Calculated properties

DFT-r2SCAN predicts that VMo5Ge2 (P-4m2) has a N(E) within ~0.2 eV of E_F of 0.482 states/eV per atom.
GFN1-xTB (tight binding) gives HfTi3C2N2 (Pmmm, No. 47) ((001) plane strained biaxially by -0.5%) a V/N of 10.0 Å³ per atom.